Simulation summary

lead bismuth iridium oxide (Pb₂BiIrO₈) in Cmmm was studied in DFT-r2SCAN, where its sizes of spin moments (with spin-orbit coupling, Ir) equals 0.49 μB. Within r²SCAN+rVV10, mercury ruthenium bromide (Hg₂RuBr₈) in P1̄ is found to have a sizes of spin moments (with spin-orbit coupling, Ru) of 1.27 μB. Within DFT-r2SCAN, intermetallic V₆PtAl₅ in Immm is found to have a sizes of spin moments (with spin-orbit coupling, V) of 1.65 μB. sodium uranium plutonium sulfide (Na₃U₂PuS₆) in C2/m was studied in DFT-r2SCAN, where its sizes of spin moments (with spin-orbit coupling, U) equals 2.34 μB, its sizes of spin moments (with spin-orbit coupling, Pu) equals 4.71 μB and its net spin moment (with spin-orbit coupling) equals 10.62 μB per formula unit. sodium neptunium hafnium sulfide (Na₂Np₂HfS₆) in C2/m was studied in DFT-r2SCAN, where its sizes of spin moments (with spin-orbit coupling, Np) equals 3.47 μB and its net spin moment (with spin-orbit coupling) equals 7.75 μB per formula unit. cesium potassium protactinium bromide (CsKPaBr₆) in P3̄1c was studied in r²SCAN+rVV10, where its sizes of spin moments (with spin-orbit coupling, Pa) equals 0.90 μB and its net spin moment (with spin-orbit coupling) equals 0.94 μB per formula unit. intermetallic Mg₅NiPt₆ in Immm was studied in DFT-r2SCAN, where its sizes of spin moments (with spin-orbit coupling, Ni) equals 0.88 μB. FrEu2Cr2F11 in I4/mmm was studied in r²SCAN+U, where its sizes of spin moments (with spin-orbit coupling, Eu) equals 6.73 μB, its sizes of spin moments (with spin-orbit coupling, Cr) equals 2.47 μB and its net spin moment (with spin-orbit coupling) equals 7.55 μB per formula unit. Within r²SCAN+U+rVV10, FeAuBrCl₃ in P1 is found to have a sizes of spin moments (with spin-orbit coupling, Fe) of 3.82 μB and a sizes of spin moments (with spin-orbit coupling, Cl) of 0.13 μB. Within r²SCAN+U, sodium uranium tantalum oxide (Na₂UTaO₆) in P4mm is found to have a sizes of spin moments (with spin-orbit coupling, U) of 0.82 μB. rubidium americium oxide (Rb₆AmO₆) in R3̄ was studied in DFT-r2SCAN, where its sizes of spin moments (with spin-orbit coupling, Am) equals 3.08 μB, its sizes of spin moments (with spin-orbit coupling, O) equals 0.10 μB and its net spin moment (with spin-orbit coupling) equals 2.86 μB per formula unit. FrLuCuS3 in Cmcm was studied in r²SCAN+rVV10, where its sizes of spin moments (with spin-orbit coupling, Cu) equals 0.33 μB and its sizes of spin moments (with spin-orbit coupling, S) equals 0.11 μB. manganese telluride (Mn₃Te₄) in C2/m was studied in DFT-r2SCAN, where its sizes of spin moments (with spin-orbit coupling, Mn) equals 4.27 μB and its net spin moment (with spin-orbit coupling) equals 13.04 μB per formula unit. potassium iron plutonium oxide (K₂FePu₃O₁₂) in C2/m was studied in DFT-r2SCAN, where its sizes of spin moments (with spin-orbit coupling, Fe) equals 3.69 μB and its net spin moment (with spin-orbit coupling) equals 9.70 μB per formula unit. Within DFT-r2SCAN, ytterbium palladium fluoride (YbPdF₆) in R3̄ is found to have a sizes of spin moments (with spin-orbit coupling, Yb) of 0.82 μB, a sizes of spin moments (with spin-orbit coupling, Pd) of 0.60 μB and a net spin moment (with spin-orbit coupling) of 0.08 μB per formula unit. GeWF6 in R-3 was studied in r²SCAN+U, where its sizes of spin moments (with spin-orbit coupling, W) equals 0.93 μB. Within DFT-r2SCAN, RbTl2RuF8 in P2/m is found to have a sizes of spin moments (with spin-orbit coupling, Ru) of 1.56 μB. Sr2TaVO6 in I4/m was studied in r²SCAN+U, where its sizes of spin moments (with spin-orbit coupling, V) equals 1.47 μB. magnesium vanadium tungsten oxide (Mg₂VWO₆) in P2₁/c was studied in r²SCAN+U, where its sizes of spin moments (with spin-orbit coupling, V) equals 1.53 μB and its sizes of spin moments (with spin-orbit coupling, W) equals 0.42 μB. sodium tin molybdenum fluoride (NaSnMoF₆) in P3̄1c was studied in r²SCAN+U, where its sizes of spin moments (with spin-orbit coupling, Mo) equals 1.76 μB and its net spin moment (with spin-orbit coupling) equals 3.00 μB per formula unit. Within r²SCAN+U+rVV10, sodium neptunium vanadium chloride (NaNpVCl₆) in P3̄1c is found to have a sizes of spin moments (with spin-orbit coupling, Np) of 3.55 μB and a sizes of spin moments (with spin-orbit coupling, V) of 2.47 μB. Within DFT-r2SCAN, sodium osmium oxide (Na₄OsO₅) in I4 is found to have a sizes of spin moments (with spin-orbit coupling, Os) of 0.74 μB and a net spin moment (with spin-orbit coupling) of 1.86 μB per formula unit. Within DFT-r2SCAN, K3Li2HgF9 in P-3m1 is found to have a sizes of spin moments (with spin-orbit coupling, Hg) of 0.54 μB. silver manganese uranium selenide (AgMnUSe₄) in Imma was studied in DFT-r2SCAN, where its sizes of spin moments (with spin-orbit coupling, Mn) equals 4.11 μB, its sizes of spin moments (with spin-orbit coupling, U) equals 1.71 μB and its net spin moment (with spin-orbit coupling) equals 5.93 μB per formula unit.